{"compound": "AlN", "system": "substitutional manganese impurity at the aluminum site (Mn_Al), charge 0, spin 2, about C3v symmetry, nucleus: N with 3 Al at 1.86 to 1.89 Å and 1 Mn at 1.99 Å, 1.99 Å from the atom with the most spin, mean of 3 alike", "method": "DD-PBE0 on HSE06 geometries", "isotropic part of the nitrogen-14 hyperfine tensor [MHz]": 1.75, "nitrogen-14 anisotropic hyperfine parameter (A∥ − a)/2 [MHz]": -0.68, "CQ(¹⁴N) [MHz]": 0.60, "Voronoi spin population of the atom [electrons]": 0.064}